formula	symmetry	system	method	result
Ni5Fe(010) slab	Cmmm	top layer 2 Ni, then FeNi	r²SCAN	Ni magnetic moment (topmost sites, within atomic spheres) 0.85 μ_B; Fe magnetic moment (topmost sites, within atomic spheres) 3.11 μ_B
Bi2AgF12(101) slab	P-1	top layer F, then F and F	r2SCAN+rVV10	Ag magnetic moment (topmost sites, within atomic spheres) 0.58 μ_B
CePd2As2	I4/mmm	(103) surface, ending in Pd over As	r²SCAN	Ce magnetic moment (topmost sites, within atomic spheres) 0.96 μ_B
CrAlLa3S7(001) slab	P2_1	top layer S, then S and La	r²SCAN	Cr magnetic moment (topmost sites, within atomic spheres) 3.24 μ_B
BaGdAuSe3	Cmcm	(130) surface, ending in Au over BaSe	r2SCAN+rVV10	Gd magnetic moment (topmost sites, within atomic spheres) 6.98 μ_B
Co3Si(10-11) slab	P6_3/mmc	top layer CoSi, then 2 Co	r²SCAN	Co magnetic moment (topmost sites, within atomic spheres) 1.72 μ_B
angelellite (Fe4O3(AsO4)2)	P-1	(1-11) surface, ending in O over FeO	r2SCAN+U	Fe magnetic moment (topmost sites, within atomic spheres) 3.65 μ_B
Pd3Pt2Ag	P4/mmm	(101) surface, ending in PdPt over PdAg	r²SCAN	Pd magnetic moment (topmost sites, within atomic spheres) 0.06 μ_B
IrF4(110) slab	Fdd2	top layer a half layer of F, then a half layer of F and F	r²SCAN	Ir magnetic moment (topmost sites, within atomic spheres) 0.43 μ_B
VBa2S4(10-1) slab	P2_1/m	top layer Ba, then S	r2SCAN+rVV10	V magnetic moment (topmost sites, within atomic spheres) 0.82 μ_B
MoTiN2(110) slab	P4/mmm	top layer MoTiN2, then MoTiN2	r²SCAN	Mo magnetic moment (topmost sites, within atomic spheres) 0.11 μ_B
Sr3Cu2Fe2O5S2	I4/mmm	(101) surface, ending in half a plane of Sr over O	r²SCAN	Fe magnetic moment (topmost sites, within atomic spheres) 3.51 μ_B
CoVGe(210) slab	Pnma	top layer Ge, then V	r²SCAN	V magnetic moment (topmost sites, within atomic spheres) 1.30 μ_B; Co magnetic moment (topmost sites, within atomic spheres) 1.28 μ_B
Ca5MnO6	C2/m	(51-1) surface, ending in Ca5MnO6 over Ca5MnO6	r2SCAN+U	Mn magnetic moment (topmost sites, within atomic spheres) 4.19 μ_B
V5Ge3(101) slab	I4/mcm	top layer V, then Ge	r²SCAN	V magnetic moment (topmost sites, within atomic spheres) 1.75 μ_B
PtFeSbO6(0001) slab	P-31c	top layer a half layer of Fe, then 3 O	r2SCAN+U	Fe magnetic moment (topmost sites, within atomic spheres) 3.84 μ_B
Ag4Sc3(101) slab	I4/mmm	top layer a half layer of Sc, then Ag and Sc	r²SCAN	Sc magnetic moment (topmost sites, within atomic spheres) 0.24 μ_B
AlCr2TiC2(10-12) slab	P6_3/mmc	top layer Cr, then a half layer of Al2C2, Cr, C and 2 Ti	r²SCAN	Cr magnetic moment (topmost sites, within atomic spheres) 2.25 μ_B
4H-MnSrO3(10-10) slab	-	top layer a half layer of Sr2O2, then 2 O	r2SCAN+U	Mn magnetic moment (topmost sites, within atomic spheres) 2.42 μ_B
SnNiTeO6(0001) slab	P-31c	top layer a half layer of Sn, then 3 O	r2SCAN+U	Ni magnetic moment (topmost sites, within atomic spheres) 1.06 μ_B
ZnFeAlO4	Imma	(110) surface, ending in half a plane of Zn over FeAlO4	r2SCAN+U	Fe magnetic moment (topmost sites, within atomic spheres) 3.86 μ_B
Eu2Cu(SO4)2(TeO3)2	P-1	(001) surface, ending in half a plane of Cu over O	r²SCAN	Cu magnetic moment (topmost sites, within atomic spheres) 0.59 μ_B; Eu magnetic moment (topmost sites, within atomic spheres) 6.04 μ_B
CoHfGe(101) slab	Pnma	top layer Ge, then 2 Hf	r²SCAN	Co magnetic moment (topmost sites, within atomic spheres) 0.65 μ_B
MoMg2B6(11-21) slab	P6/mmm	top layer 3 B, then Mg2Mo	r²SCAN	Mo magnetic moment (topmost sites, within atomic spheres) 0.01 μ_B